Compound	Space group	System	expt.	Method	Result
LiAlO$_2$	P6$_3$/mmc	-	LiAlO2 (phase not stated): density = 2.554 g/cm³	DFT (r2SCAN)	density 3.34 g/cm³; cohesive energy 5.64 eV/atom
CsCrS$_2$	P$\bar{1}$	-	-	hybrid DFT (HSE06)	calculated least direct gap 1.49 eV
CaLu2HfO6	Pc	-	-	r2SCAN+U ΔSCF	Stokes shift of Eu²⁺ 1.47 eV
CuNi(TeO$_3$)$_2$	P2$_1$/c	-	-	hybrid DFT (HSE06)	calculated least direct gap 2.99 eV
La2TiN3H	Immm	-	-	DFT (r2SCAN)	bulk modulus 159 GPa
NaBiS$_2$	R$\bar{3}$m	-	-	HSE06+D3	formation energy -0.9 eV/atom
CaZrO$_3$	R$\bar{3}$c	-	CaZrO3 (perovskite type, Pnma): density = 4.621 g/cm³ (X-ray cell volume)	hybrid DFT (HSE06)	calculated least direct gap 5.56 eV; density 4.55 g/cm³
Li3PrBi2	P-3m1	-	-	DFT (PBE)	density 6.66 g/cm³; energy above competing phases -25 meV/atom; states at Fermi level 0.07 per eV per atom
Ba$_2$GdMoO$_6$	I4/m	-	-	DFT (r2SCAN)	formation energy -3.0 eV/atom
TiReO4	C2/m	-	-	DFT (r2SCAN)	volume 11 Å³/atom
BaFe$_2$O$_4$	I$\bar{4}$	-	-	r2SCAN+U	magnetic moment 0.0 μB/atom
PbAl2Te4	I-4	-	-	HSE06 with spin-orbit coupling	calculated band gap 1.1 eV
CsBiF$_6$	R$\bar{3}$	-	-	an optimally tuned hybrid (PBE-based)	tuned share of exact exchange at short range 40.7 %; spread of the Wannier function that it's tuned on 4.61 Å²
ThMnCoSb$_2$	I4/mmm	-	-	DFT (r2SCAN)	largest atomic moment 4.05 μB; magnetisation 0.00 T; size of the spin polarisation at Fermi level 0.0 %; lead of parallel spins over the best other order -133 meV per magnetic atom
RbInSn2Te6	P1	-	-	r2SCAN+rVV10	magnetic moment 0.0 μB/atom
CuAlSiSe$_4$	I$\bar{4}$	-	-	hybrid DFT (HSE06)	formation energy -0.7 eV/atom
SbSF	P2$_1$	-	-	r2SCAN+D4	formation energy -1.2 eV/atom
CaNi$_2$Ge$_2$	I4/mmm	-	-	DFT (r2SCAN)	volume 16 Å³/atom
FeRh$_2$Zn	Fm$\bar{3}$m	transition: Curie	-	r2SCAN linear response	mean-field Curie temperature by linear response 1148 K; Curie-Weiss temperature by linear response 1148 K; magnon bandwidth by linear response 157 meV
Zr5Ir3	P63/mcm	-	-	DFT (r2SCAN)	formation energy -0.8 eV/atom
ScInTeSe	R3m	-	-	r2SCAN+rVV10	magnetic moment 0.0 μB/atom
Re$_2$CuSnSb$_4$	I$\bar{4}$2m	-	-	DFT (r2SCAN)	magnetic moment 0.0 μB/atom
Gd$_2$PdN$_2$	I4/mmm	-	-	DFT (r2SCAN)	density 9.55 g/cm³; energy above competing phases -29 meV/atom; cohesive energy 5.80 eV/atom; states at Fermi level 0.03 per eV per atom
KCaCuF$_6$	R$\bar{3}$m	-	-	DFT (r2SCAN)	largest atomic moment 1.24 μB; magnetisation 0.00 T; lead of parallel spins over the best other order -4 meV per magnetic atom
YTh$_2$SiN$_5$	P4/ncc	gap: G0W0, wavelength: 589, thickness: 500	-	r2SCAN with independent particles and G0W0's gap	spread of the onset of absorption between polarisations 0.33 eV; absorption coefficient at 589 nm 0.00 per μm; limiting solar efficiency of a film 500 nm thick 3.3 %; electronic permittivity by independent particles 6.74; Abbe number 15.3
Na$_2$CS$_3$	C2/c	-	-	hybrid DFT (HSE06)	calculated band gap 2.5 eV
Fe$_4$Ni$_4$C	I4/mmm	-	-	DFT (r2SCAN)	formation energy 0.1 eV/atom
LuIrS	F$\bar{4}$3m	-	-	vdW-DF3-opt2	formation energy -0.6 eV/atom
KCuThS$_3$	Cmcm	-	-	DFT (PBEsol)	magnetic moment 0.0 μB/atom
MnTi$_2$Cl$_6$	P$\bar{3}$1m	-	-	r2SCAN+U	formation energy -1.8 eV/atom
RuO(SO4)	C2/c	-	-	DFT (r2SCAN)	spin polarisation of a current along its best direction 0.0 %; largest altermagnetic splitting 0.00 eV; mean altermagnetic splitting 0.000 eV; lead of the best altermagnetic order over the best other -0.9 meV per magnetic atom
BaPt$_3$B$_2$	P6/mmm	-	-	DFT (r2SCAN)	formation energy -0.4 eV/atom